When Bi(CN2)F (space group Pmmm, no. 47) is calculated with HSE06, the calculated min. direct gap is 2.16 eV, the crystallographic density Dx is 4.70 g/cm^3 and the energy relative to competing phases is 275 meV/atom.